Calculated properties

## clean molybdenum (110) surface, reaction MoO2Cl2 → MoO2Cl* + Cl* at a full inhibitor layer of ethanol (bound by EtOH → C2H5O* + ½ H2; 5.9 per nm²), 1.54 nm² cell
optB88-vdW//r2SCAN+rVV10 results
remark: not checked against measurements; the inhibitors move aside, over an unknown barrier; the top may be a constrained point on the way into the layer
ETS − E(separated reactants): -0.87 eV

## clean Si(001)-(2×1), reaction H2O(g) → OH* + H* (dissociative adsorption) at neighbouring atoms of two dimers in one row (bare Ge and bare Ge), 2.36 nm² cell
rev-vdW-DF2//r2SCAN+rVV10 results
remark: r2SCAN+rVV10 missed its lab check on barriers; a state with two lone dangling bonds may have a lower, spin-polarized form
saddle-point energy relative to the separated reactants: 0.24 eV
energy barrier of the reverse step: 0.92 eV

## amorphous SiO2 with 4.1 OH per nm², reaction O-[C5H15N2Si]* + MoCl5 → O-MoCl4* + [C5H15N2Si]Cl at a full inhibitor layer of tris(dimethylamino)(methyl)silane (bound by SiMe(NMe2)3 + H* → SiC5H15N2* + C2H7N; 1.4 per nm²), 1.45 nm² cell
optB88-vdW//r2SCAN+rVV10 results
remark: not checked against measurements; one patch of a glass that a learned potential made; the slab has a lower form
ETS − E(separated reactants): 1.03 eV
reaction energy before product desorption, relative to the separated reactants: -0.18 eV
reaction energy between isolated reactants and isolated products: 0.42 eV

## Si-rich hydrogenated amorphous silicon nitride (a-SiN:H, 13 at.% H, Si52N56H16 supercell), reaction Si-Si + HF → Si-F + H-Si of one molecule with one Si-Si bond, at one 2.56 Å bond picked for a low transition state, with the attacked Si bonded to 1 H, 2 N and 1 Si, and the leaving Si to 1 N and 3 Si at angles of 89°, 118° and 126° to the bond
r2SCAN on r2SCAN+rVV10 geometries results
remark: barely checked against measurements; the glass is a bond-switching model; other bonds change too; probably about 0.2 eV too low, to judge by coupled cluster on molecules; the highest of 4 saddles; a higher saddle may lie on the way
relative TS energy ΔETS (w.r.t. the gas-phase reactant and guest-free glass): 0.36 eV
energy barrier relative to the most stable pre-reaction complex at the bond: 0.94 eV

## amorphous Si3N4 with 4.3 NH2 and 4.3 NH per nm², reaction [CH3O3S]* + HfCl4 → Cl* + [CH3O3S]HfCl3 at a full inhibitor layer of methanesulfonic acid (bound by MeSO3H + NH2* → CH3SO3* + NH3; 3.4 per nm²), less one molecule per cell,, 1.16 nm² cell
optB88-vdW//r2SCAN+rVV10 results
remark: not checked against measurements; its edge-sharing tetrahedra may be unusually reactive; one patch of a glass that a learned potential made; the slab has a lower form
ETS − E(separated reactants): 0.84 eV
activation barrier from the adsorbed state: 2.08 eV
reaction energy before product desorption, relative to the separated reactants: 0.48 eV
reaction energy between isolated reactants and isolated products: 0.56 eV

## clean copper (111) surface, reaction Hf(NMe2)4 → C8H23HfN4* + H* (by C-H scission; Hf(NMe2)4 = tetrakis(dimethylamido)hafnium) at a full inhibitor layer of 1-hexyne (bound by BuCCH → C6H9* + ½ H2; 6.1 per nm²), less one molecule per cell,, 1.48 nm² cell
optB88-vdW//r2SCAN+rVV10 results
remark: not checked against measurements; a surface atom is drawn up, over an unknown barrier; from a constrained structure, not a true saddle
ETS − E(separated reactants): 2.75 eV
activation barrier from the adsorbed state: 3.85 eV

## a-TiO2 slab with 4.1 surface OH per nm², reaction O-H* + MoCl5 → O-MoCl4* + HCl at a full inhibitor layer of butylphosphonic acid (bound by BuPO3H2 + OH* → PC4H10O3* + H2O; 3.4 per nm²), less one molecule per cell,, 1.46 nm² cell
rev-vdW-DF2//r2SCAN+rVV10 results
remark: not checked against measurements; from a constrained structure, not a true saddle; one patch of a glass that a learned potential made; the reference layer relaxed to a lower form
ETS − E(separated reactants): 0.76 eV
activation barrier from the adsorbed state: 1.84 eV
change in transition-state energy due to the inhibitor (inhibited − uninhibited, most favorable site on each): 1.47 eV

## bare cubic TaN(100), distorted, reaction Ru(dmpd)2 → C14H21Ru* + H* (by C-H scission, on the surface's metal atoms; Ru(dmpd)2 = bis(2,4-dimethylpentadienyl)ruthenium), 1.54 nm² cell
r2SCAN+rVV10 results
remark: this method missed its lab check on barriers; its electronic state is in doubt; other bonds change too; the ideal slab's distortion is peculiar to this cell
ETS − E(separated reactants): -4.37 eV

## clean tungsten (110) surface, reaction Hf(NMe2)4 → Hf(NMe2)3* + NMe2* (Hf(NMe2)4 = tetrakis(dimethylamido)hafnium) at a full inhibitor layer of HCOOH (bound by HCOOH → CHO2* + ½ H2; 7.4 per nm²), less one molecule per cell,, 1.48 nm² cell
r2SCAN+rVV10 results
remark: not checked against measurements; the inhibitors move aside, over an unknown barrier
ETS − E(separated reactants): 0.70 eV
activation barrier from the adsorbed state: 1.65 eV
change in transition-state energy due to the inhibitor (inhibited − uninhibited, most favorable site on each): 4.28 eV
reaction energy before product desorption, relative to the separated reactants: -0.11 eV

## borophosphosilicate glass with three B and two P to 14 Si (modelled as Si28B6P4O75), reaction P=O + HF → P(F)-OH of one molecule with one P=O bond, lowest found in a search over such bonds
r2SCAN on r2SCAN+rVV10 geometries results
remark: barely checked against measurements; the glass is a bond-switching model; probably about 0.2 eV too low, to judge by coupled cluster on molecules
relative TS energy ΔETS (w.r.t. the gas-phase reactant and guest-free glass): 0.14 eV

## a-HfO2 slab with 6.7 surface OH per nm², reaction O-H* + HfCp(NMe2)3 → O-Hf(C5H5)(NMe2)2* + HNMe2 (HfCp(NMe2)3 = (cyclopentadienyl)tris(dimethylamido)hafnium) at a full inhibitor layer of benzenethiol (bound by PhSH + OH* → C6H5S* + H2O; 4.2 per nm²), 1.19 nm² cell
rev-vdW-DF2//r2SCAN+rVV10 results
remark: not checked against measurements; a higher saddle may lie on the way; a surface atom is drawn up, over an unknown barrier; an unconfirmed saddle; one patch of a glass that a learned potential made
ETS − E(separated reactants): 2.64 eV
activation barrier from the adsorbed state: 3.38 eV
change in transition-state energy due to the inhibitor (inhibited − uninhibited, most favorable site on each): 4.04 eV

## a-Al2O3 slab with 7.2 surface OH per nm², reaction [CH3S]* + MoCl5 → Cl* + [CH3S]MoCl4 at a full inhibitor layer of methanethiol (bound by MeSH + OH* → CH3S* + H2O; 4.5 per nm²), 1.11 nm² cell
HSE06-D3(BJ)//r2SCAN+rVV10 results
remark: not checked against measurements; from a constrained structure, not a true saddle; one patch of a glass that a learned potential made; the products lie above the transition state; the slab has a lower form
ETS − E(separated reactants): -1.40 eV